Task: estimate the r²SCAN+rVV10 result for tetragonal P42/nmc Hf0.5Zr0.5O2 with La substituting 12.5% of the cation sites and charge-compensating vacancies on 3.12% of the O sites (in-plane lattice fixed to the polar phase's (111) plane at -2% biaxial strain, most stable orientation of this phase, one Hf14Zr14La4O62 special quasirandom structure) (remark: the tetragonal cell is distorted, and is tetragonal only on average).
Answer: mean bond length of lanthanum atoms 2.443 Å